Relaxed structures from a DFT study of the reaction TaCl* → Ta* + Cl* on Si-terminated TaSi2(10-12) precovered with 15.7 Si per nm²

They can include metastable forms and reference structures, such as a clean host or a free molecule. Learned potentials proposed many of the starting structures, and made any amorphous part.

A slab (Si84Ta27), relaxed in rev-vdW-DF2 with the first 45 atoms held:
111
Lattice="14.3049 0 0 -4.6427 10.6756 0 0 0 25" pbc="T T F"
Si 10.787 1.638 6
Si 6.519 2.264 6.038
Si -0.298 5.197 6
Si 9.74 5.822 6.038
Si 2.923 8.755 6
Si -1.344 9.381 6.038
Si 13.721 0.529 6.488
Si 2.636 4.087 6.488
Si 5.857 7.646 6.488
Ta 8.317 0.564 6.88
Si 4.068 1.101 6.86
Ta 11.538 4.123 6.88
Si 7.289 4.66 6.86
Ta 0.454 7.681 6.88
Si 10.509 8.218 6.86
Ta 0.257 3.004 7.31
Ta 3.478 6.563 7.31
Ta 6.698 10.121 7.31
Ta 1.67 0.107 7.74
Ta 4.891 3.665 7.74
Ta 8.112 7.224 7.74
Si 9.069 3.049 7.759
Si -2.015 6.607 7.759
Si 1.205 10.166 7.759
Si 12.182 1.921 8.132
Si 1.098 5.48 8.132
Si 4.319 9.038 8.132
Si 6.761 2.045 8.581
Si 2.493 2.671 8.62
Si 9.981 5.604 8.581
Si 5.714 6.229 8.62
Si -1.103 9.162 8.581
Si 8.935 9.788 8.62
Si 9.695 0.936 9.069
Si -1.389 4.494 9.069
Si 1.831 8.053 9.069
Si 0.042 1.508 9.442
Si 3.263 5.067 9.442
Si 6.483 8.625 9.442
Ta 4.291 0.971 9.461
Ta 7.512 4.53 9.461
Ta 10.733 8.088 9.461
Ta 10.536 3.411 9.891
Ta -0.548 6.97 9.891
Ta 2.672 10.528 9.891
Ta 11.942 0.529 10.347
Si 5.032 3.472 10.315
Ta 0.868 4.09 10.343
Si 8.258 7.013 10.32
Ta 4.075 7.633 10.338
Si -2.819 10.584 10.296
Si 8.178 2.296 10.71
Si 11.405 5.857 10.693
Si 0.308 9.428 10.705
Si 9.121 9.519 11.129
Si 2.764 2.469 11.19
Si 12.785 3.058 11.169
Si 5.95 6.011 11.19
Si 1.693 6.688 11.22
Si 4.921 10.177 11.25
Si 5.697 1.387 11.617
Si 8.905 4.91 11.614
Si -2.106 8.42 11.617
Ta 3.484 4.997 12.004
Ta 6.763 8.475 11.978
Ta 0.31 1.412 12.137
Si 10.336 1.944 12.083
Si -0.665 5.429 12.135
Si 2.475 9.051 12.09
Ta 3.262 0.195 12.404
Ta 6.502 3.79 12.441
Ta 9.777 7.321 12.451
Ta 11.127 4.449 12.897
Si 12.103 0.185 12.957
Ta 7.933 0.957 12.955
Si 1.228 3.8 13.029
Si 4.525 7.561 12.975
Ta 0.091 8.083 13.037
Si -3.681 9.696 13.006
Si 7.382 6.279 13.308
Si 4.09 2.788 13.379
Si 8.819 3.415 13.611
Si -2.168 6.774 13.568
Si 0.93 10.645 13.623
Si -1.121 3.058 13.804
Si 1.726 6.061 13.771
Si 10.118 0.333 14.279
Si 1.96 1.376 14.377
Si 4.294 5.591 14.426
Si 3.618 9.332 14.392
Si 7.417 8.448 14.544
Si 13.898 0.471 14.636
Si 6.213 2.287 14.807
Si 9.657 6.123 14.822
Si -1.898 9.585 14.831
Si 6.423 4.7 14.985
Si 10.877 3.041 15.104
Si 9.865 8.679 15.079
Si 1.72 8.154 15.222
Si 8.692 1.93 15.557
Si 11.762 5.283 15.566
Si -0.924 7.416 15.567
Si 1.596 4.369 15.744
Si 3.322 2.727 15.754
Si 0.267 9.923 15.771
Si 5.538 9.131 15.896
Si -0.652 3.857 16.099
Si 7.646 6.416 16.052
Si 12.592 1.753 16.181
Si 2.807 6.3 16.194
Si 10.4 0.637 16.791
